First-principles data

GaRh3Zn3 (Cmmm, #65)
functional: r²SCAN
4p orbital population per Ga atom (occupied states): 2.4
centroid of the occupied Ga 4p PDOS (EF = 0): -3.68 eV

GePd5Zr (P4/mmm, #123)
functional: r²SCAN
4p orbital population per Ge atom (occupied states): 2.9
centroid of the occupied Ge 4p PDOS (EF = 0): -4.41 eV

AuGaTi2 (Cmmm, #65)
functional: r²SCAN
4p orbital population per Ga atom (occupied states): 2.6
centroid of the occupied Ga 4p PDOS (EF = 0): -3.15 eV

AlB2Mg2Rh5 (P4/mbm, #127)
functional: r²SCAN
4d orbital population per Rh atom (occupied states): 8.4
centroid of the occupied Rh 4d PDOS (EF = 0): -2.89 eV
3p orbital population per Al atom (occupied states): 2.2
centroid of the occupied Al 3p PDOS (EF = 0): -3.61 eV
2p orbital population per B atom (occupied states): 2.4
centroid of the occupied B 2p PDOS (EF = 0): -4.62 eV

Ac2ScVO6 (P21/c)
functional: r2SCAN+U
3d orbital population per V atom (occupied states): 3.1
mean energy of the filled vanadium 3d states measured from the valence band edge: -2.25 eV
2p orbital population per O atom (occupied states): 4.8
mean energy of the filled oxygen 2p states measured from the valence band edge: -3.73 eV

C16H17N5O2 (Cc)
functional: r2SCAN+rVV10
2p orbital population per N atom (occupied states): 3.3
mean energy of the filled nitrogen 2p states measured from the valence band edge: -4.64 eV

CuC10N3H9Cl2 (C2, #5)
functional: r2SCAN+rVV10
1s orbital population per H atom (occupied states): 0.7
mean energy of the filled hydrogen 1s states measured from the valence band edge: -6.26 eV
3p orbital population per Cl atom (occupied states): 5.6
mean energy of the filled chlorine 3p states measured from the valence band edge: -1.75 eV

Ca2S3Y (Immm, #71)
functional: r²SCAN
4d orbital population per Y atom (occupied states): 2.1
3p orbital population per S atom (occupied states): 5.1
centroid of the occupied S 3p PDOS (EF = 0): -4.94 eV

Al3Ni5Si2 (Cmcm, #63)
functional: r²SCAN
3d orbital population per Ni atom (occupied states): 8.9
centroid of the occupied Ni 3d PDOS (EF = 0): -2.54 eV
3p orbital population per Al atom (occupied states): 2.3
centroid of the occupied Al 3p PDOS (EF = 0): -4.43 eV
3p orbital population per Si atom (occupied states): 3.0
centroid of the occupied Si 3p PDOS (EF = 0): -4.49 eV

CoO8Pa2Sn (Cmmm, #65)
functional: r2SCAN+U
3d orbital population per Co atom (occupied states): 7.1
mean energy of the filled cobalt 3d states measured from the valence band edge: -2.45 eV
6d orbital population per Pa atom (occupied states): 1.5
mean energy of the filled protactinium 6d states measured from the valence band edge: -3.32 eV
5f orbital population per Pa atom (occupied states): 1.5
mean energy of the filled protactinium 5f states measured from the valence band edge: -1.91 eV

GaNi2Zn (Fm-3m, #225)
functional: r²SCAN
3d orbital population per Ni atom (occupied states): 9.0
centroid of the occupied Ni 3d PDOS (EF = 0): -2.01 eV
3d orbital population per Zn atom (occupied states): 9.9
centroid of the occupied Zn 3d PDOS (EF = 0): -7.67 eV
4s orbital population per Ga atom (occupied states): 1.3
centroid of the occupied Ga 4s PDOS (EF = 0): -7.74 eV

Na2O7Sb4 (C2/c, #15)
functional: r²SCAN
5s orbital population per Sb atom (occupied states): 1.5
mean energy of the filled antimony 5s states measured from the valence band edge: -6.11 eV
5p orbital population per Sb atom (occupied states): 1.6
mean energy of the filled antimony 5p states measured from the valence band edge: -3.17 eV
2p orbital population per O atom (occupied states): 5.1
mean energy of the filled oxygen 2p states measured from the valence band edge: -2.83 eV

Fe3Pt4Ti2 (C2/m, #12)
functional: r²SCAN
3d orbital population per Ti atom (occupied states): 2.9
centroid of the occupied Ti 3d PDOS (EF = 0): -2.44 eV
3d orbital population per Fe atom (occupied states): 6.6
centroid of the occupied Fe 3d PDOS (EF = 0): -3.05 eV
5d orbital population per Pt atom (occupied states): 8.9
centroid of the occupied Pt 5d PDOS (EF = 0): -4.04 eV

Au5In2Pd5 (C2/m, #12)
functional: r²SCAN
5p orbital population per In atom (occupied states): 2.1
centroid of the occupied In 5p PDOS (EF = 0): -4.14 eV

BFrO2 (R-3c, #167)
functional: r²SCAN
2p orbital population per B atom (occupied states): 1.1
mean energy of the filled boron 2p states measured from the valence band edge: -4.79 eV
2p orbital population per O atom (occupied states): 5.0
mean energy of the filled oxygen 2p states measured from the valence band edge: -2.75 eV

Al2Ga9Zn (P4/mmm, #123)
functional: r²SCAN
3d orbital population per Zn atom (occupied states): 9.9
centroid of the occupied Zn 3d PDOS (EF = 0): -7.76 eV
4s orbital population per Ga atom (occupied states): 1.2
centroid of the occupied Ga 4s PDOS (EF = 0): -5.45 eV
4p orbital population per Ga atom (occupied states): 1.9
centroid of the occupied Ga 4p PDOS (EF = 0): -4.40 eV

NiPd2Zn3Zr3 (P-62m, #189)
functional: r²SCAN
4d orbital population per Zr atom (occupied states): 3.2
centroid of the occupied Zr 4d PDOS (EF = 0): -2.24 eV
3d orbital population per Ni atom (occupied states): 9.0
centroid of the occupied Ni 3d PDOS (EF = 0): -1.91 eV
4d orbital population per Pd atom (occupied states): 9.2
centroid of the occupied Pd 4d PDOS (EF = 0): -4.09 eV

As2BaIn2O7 (R32, #155)
functional: r²SCAN
5p orbital population per Ba atom (occupied states): 5.9
mean energy of the filled barium 5p states measured from the valence band edge: -11.06 eV
5s orbital population per In atom (occupied states): 0.6
mean energy of the filled indium 5s states measured from the valence band edge: -5.15 eV
5p orbital population per In atom (occupied states): 0.8
mean energy of the filled indium 5p states measured from the valence band edge: -3.06 eV

Zr2Mn3Ge (P63/mmc)
functional: r²SCAN
4d orbital population per Zr atom (occupied states): 3.2
centroid of the occupied Zr 4d PDOS (EF = 0): -1.79 eV
3d orbital population per Mn atom (occupied states): 5.7
centroid of the occupied Mn 3d PDOS (EF = 0): -2.57 eV
4s orbital population per Ge atom (occupied states): 1.4
centroid of the occupied Ge 4s PDOS (EF = 0): -9.45 eV

BDy3O9W (P6_3, #173)
functional: r²SCAN
5d orbital population per Dy atom (occupied states): 1.1
mean energy of the filled dysprosium 5d states measured from the valence band edge: -2.69 eV
5d orbital population per W atom (occupied states): 3.0
mean energy of the filled tungsten 5d states measured from the valence band edge: -4.09 eV
2p orbital population per B atom (occupied states): 1.0
mean energy of the filled boron 2p states measured from the valence band edge: -4.34 eV

Ce2Ir4LiSi3 (P-4m2, #115)
functional: r²SCAN
5d orbital population per Ce atom (occupied states): 2.3
centroid of the occupied Ce 5d PDOS (EF = 0): -3.06 eV
4f orbital population per Ce atom (occupied states): 1.1
centroid of the occupied Ce 4f PDOS (EF = 0): -0.63 eV
5d orbital population per Ir atom (occupied states): 8.1
centroid of the occupied Ir 5d PDOS (EF = 0): -3.19 eV

CaCoGa2 (R-3m, #166)
functional: r²SCAN
3d orbital population per Co atom (occupied states): 8.0
centroid of the occupied Co 3d PDOS (EF = 0): -1.55 eV
4s orbital population per Ga atom (occupied states): 1.2
centroid of the occupied Ga 4s PDOS (EF = 0): -6.68 eV
4p orbital population per Ga atom (occupied states): 2.6
centroid of the occupied Ga 4p PDOS (EF = 0): -2.98 eV

Cu3Se8 (R-3, #148)
functional: r²SCAN
3d orbital population per Cu atom (occupied states): 9.6
centroid of the occupied Cu 3d PDOS (EF = 0): -2.95 eV
4p orbital population per Se atom (occupied states): 4.3
centroid of the occupied Se 4p PDOS (EF = 0): -3.47 eV

AsFe3Mg2 (R-3m, #166)
functional: r²SCAN
3d orbital population per Fe atom (occupied states): 6.9
centroid of the occupied Fe 3d PDOS (EF = 0): -2.48 eV
4s orbital population per As atom (occupied states): 1.7
centroid of the occupied As 4s PDOS (EF = 0): -12.50 eV
4p orbital population per As atom (occupied states): 4.1
centroid of the occupied As 4p PDOS (EF = 0): -5.02 eV